Computed values

GdFe6Sn6 (space group P6/mmm) by PBE+U -> energy of formation -0.10 eV/atom
anatase titanium(IV) oxide (space group I41/amd, no. 141) by MACE-MPA-0+D3(BJ) (machine-learned potential) -> energy of formation -3.22 eV/atom; vs experimental value: formation enthalpy -939.7 kJ/mol (anatase, 298 K)
Co7Ta (space group P4/mmm, no. 123) by r2SCAN (remark: doubtful: it includes the strain energy of another functional's geometry) -> energy of formation -0.02 eV/atom
Mn2Mg2N (space group P4/mmm, no. 123) by PET-OMat-S (machine-learned potential) (remark: not the ground state) -> energy of formation 0.00 eV/atom
ordered Hf0.5Zr0.5O2 (space group P21/c, no. 14) by optB88-vdW (remark: doubtful: it includes the strain energy of another functional's geometry) -> energy of formation -3.78 eV/atom
Al4O3 (space group P21/m, no. 11) by SevenNet-l3i5 (machine-learned potential) (remark: doubtful: it includes the strain energy of another functional's geometry) -> energy of formation -1.80 eV/atom
ordered GeS0.6Te0.4 (space group R-3m, no. 166) by SevenNet-l3i5 (machine-learned potential) -> energy of formation -0.12 eV/atom
ordered MgSi0.5Ge0.5O3 (space group Cm, no. 8) by vdW-DF-cx (remark: doubtful: it includes the strain energy of another functional's geometry) -> energy of formation -2.44 eV/atom
SnBaS2 (space group P21/c, no. 14) by PET-OMat-S (machine-learned potential) -> energy of formation -1.31 eV/atom
GeSb2Se2Te2 (space group R3m) by MS2 (remark: doubtful: it includes the strain energy of another functional's geometry) -> energy of formation -0.12 eV/atom
baddeleyite-type TaNO by PBE -> energy of formation -2.07 eV/atom
HfSiO4 (hafnium(IV) silicate) (space group I-4m2, no. 119) by PBEsol -> energy of formation -2.94 eV/atom; vs experimental value: HfSiO4 (hafnon (zircon structure), I41/amd): formation enthalpy -2050.6 kJ/mol (298 K, drop solution calorimetry)